DFT results

[optB88-vdW] orthorhombic VNbO4 (Pmma), Hf replacing vanadium (Hf_V), 1 out of 4 (remark: doubtful: it includes the strain energy of another functional's geometry): substitution energy E_sub = -2.36 eV
[r²SCAN+D3(BJ)] tetragonal MgV2O4 (I41/amd), Nb replacing Mg (Nb_Mg), 1 out of 4 (remark: not the ground state; doubtful: the cell's symmetry or starting geometry may have kept it from a lower structure): substitution energy E_sub = 2.94 eV
[PBEsol] tetragonal Ag2TlAlS4 (I-4), Hg replacing Ag (HgAg) (site 1 of 2), 1 out of 8: substitution energy E_sub = 0.48 eV
[r²SCAN] tetragonal Cu2MnGaSe4 (I-42m), Si replacing Ga (SiGa), 1 out of 4 (remark: doubtful: it includes the strain energy of another functional's geometry): substitution energy E_sub = 0.45 eV
[PBEsol] monoclinic Cu2HgSiSeTe3 (Cm), In replacing Hg (InHg), 1 out of 4: substitution energy E_sub = 0.19 eV
[WC] Sr2OsO6 (P-3), Sc substituting for Sr, 1 in 6 (remark: doubtful: it includes the strain energy of another functional's geometry): substitution energy E_sub = -0.51 eV
[PBEsol] AsTe2 (C2/m), Cl substituting for Te (3-fold site), 1 in 24: substitution energy E_sub = -0.74 eV
[PBEsol] In3AlAs4 (Pm), Ge substituting for Al (site 1 of 2), 1 in 4 (remark: doubtful): substitution energy E_sub = 1.07 eV
[r²SCAN+rVV10] rhombohedral InGa3PAs3 (R3m), Pb replacing In (PbIn), 1 out of 4 (remark: doubtful): substitution energy E_sub = 1.68 eV
[WC] tetragonal digallium pentatelluride (Ga2Te5) (I4/m), Hg replacing Ga (HgGa), 1 out of 16 (remark: doubtful: it includes the strain energy of another functional's geometry): substitution energy E_sub = 1.02 eV
[HSE06] rock-salt InP (Fm-3m), Ta substituting for In, 1 in 16 (remark: doubtful: it includes the strain energy of another functional's geometry): substitution energy E_sub = -1.02 eV
[HSE06] beta-SrGeP2O8, Pb replacing Ge (PbGe), 1 out of 4 (remark: doubtful: it includes the strain energy of another functional's geometry): substitution energy E_sub = 3.22 eV
[r²SCAN+rVV10] cubic aluminum nitride (F-43m), Cr replacing Al (CrAl), 1 out of 27: substitution energy E_sub = 3.52 eV
[MACE-MPA-0 (machine-learned potential)] cubic uranium arsenide (UAs) (Pm-3m), Pb replacing As (PbAs), 1 out of 16: substitution energy E_sub = 2.69 eV
[r²SCAN] Hf2ZrTiN4 (P4/mmm), C substituting for N (next to 4 Hf and 2 Zr), 1 in 16: substitution energy E_sub = 1.38 eV
[r²SCAN] chalcopyrite cadmium tin arsenide (I-42d), Ru replacing Cd (RuCd), 1 out of 8 (remark: doubtful): substitution energy E_sub = 1.22 eV
[r²SCAN+SOC] orthorhombic Ca2AgCu4As3 (C222), Si replacing As (SiAs) (4-fold site), 1 out of 9 (remark: doubtful: it includes the strain energy of another functional's geometry): substitution energy E_sub = 0.53 eV
[optB86b-vdW] B2 VRu (Pm-3m), Al substituting for V, 1 in 16 (remark: doubtful: it includes the strain energy of another functional's geometry): substitution energy E_sub = -1.73 eV
[r²SCAN+rVV10] tetragonal VMoRu (P4/nmm), Fe replacing vanadium (Fe_V), 1 out of 8: substitution energy E_sub = 1.13 eV
[PBEsol] orthorhombic Ba2MgAl3Ge4 (C222), Pb replacing Al (PbAl) (5-fold site), 1 out of 9: substitution energy E_sub = 0.85 eV
[r²SCAN] Ti2Te3 (R-3), As substituting for Te, 1 in 18: substitution energy E_sub = 0.15 eV
[r²SCAN+rVV10] mullite-type Bi2Fe4O9, F replacing O (FO) (site 3 of 4), 1 out of 18 (remark: not the ground state; doubtful: it includes the strain energy of another functional's geometry): substitution energy E_sub = -1.02 eV
[r²SCAN] δ-FeAl3Si2 (Pbcn), Zn replacing Al (ZnAl) (10-fold site), 1 out of 12: substitution energy E_sub = 0.36 eV
[PBEsol] tetragonal Mo4Al3 (I4/mmm), Mn replacing Mo (MnMo) (next to 6 Al and 8 Mo), 1 out of 20: substitution energy E_sub = 0.23 eV